At the r2SCAN level, Li₃YNp₂Se₆ in C2/m shows a hole mass (along b) of 0.63 m_e, a hole mass (along a) of 0.66 m_e and a hole mass (normal to the ab plane) of 8.7 m_e. At the r2SCAN+rVV10 level, La2PdTe3 in Pnma shows a hole mass (along b) of 0.26 m_e, a hole mass (along a) of 0.63 m_e and a hole mass (along c) of 4.3 m_e. At the r2SCAN level, BaTeF6 in C2/m shows a hole mass (along b) of 1.3 m_e, a hole mass (along c) of 1.4 m_e and a hole mass (normal to the bc plane) of 1.4 m_e. According to r2SCAN+U, Mn₂TeO₆ in P4₂/mnm has a hole mass (in the ab plane) of 3.2 m_e and a hole mass (along c) of 22 m_e. At the r2SCAN+rVV10 level, Na₂Pb₃PuS₆ in C2/m shows a hole mass (at 5° from [101]) of 0.42 m_e, a hole mass (at 5° from [10−1]) of 1.3 m_e and a hole mass (along b) of 2.8 m_e. At the r2SCAN level, Sr3Al3NbSi2O14 in P321 shows a hole mass (in the ab plane) of 34 m_e and a hole mass (along c) of 1.5 m_e. According to r2SCAN, In₁₂Ga₄Ir₂O₁₅ in Pnn2 has a hole mass (along b) of 1.5 m_e, a hole mass (along a) of 2.8 m_e and a hole mass (along c) of 5.7 m_e. According to r2SCAN+U, ZnFe₂F₆ in P4₂/mnm has a hole mass (in the ab plane) of 36 m_e and a hole mass (along c) of 10 m_e. At the r2SCAN level, PbRuF₆ in P-1 shows a hole mass (at 19° from [011]) of 1.6 m_e, a hole mass (at 14° from a) of 3.0 m_e and a hole mass (at 9° from [01−1]) of 39 m_e. According to r2SCAN+rVV10, Ba₄PoSe₃ in Pmmm has a hole mass (along a) of 0.34 m_e, a hole mass (along c) of 0.84 m_e and a hole mass (along b) of 1.4 m_e. At the r2SCAN+rVV10 level, BaBi2US6 in R-3 shows a hole mass (in the ab plane) of 5.6 m_e and a hole mass (along c) of 2.0 m_e. According to r2SCAN, Cs3ReO5 in Cmcm has a hole mass (along c) of 12 m_e. According to r2SCAN+rVV10, PbBAsS₄ in P2₁ has a hole mass (at 8° from a) of 1.2 m_e, a hole mass (along b) of 3.3 m_e and a hole mass (at 8° from the normal to the ab plane) of 3.4 m_e. At the r2SCAN level, Na₃NiCr₃S₈ in R-3m shows a hole mass (in the ab plane) of 2.0 m_e and a hole mass (along c) of 31 m_e. At the r2SCAN level, BaSrTaN₃ in C2/c shows a hole mass (at 11° from [10−1]) of 0.31 m_e, a hole mass (at 7° from [101]) of 0.82 m_e and a hole mass (along b) of 13 m_e. According to r2SCAN+rVV10, C₁₈H₁₆O₂ in P2₁/c has a hole mass (at 5° from c) of 1.6 m_e, a hole mass (along b) of 13 m_e and a hole mass (at 5° from the normal to the bc plane) of 31 m_e.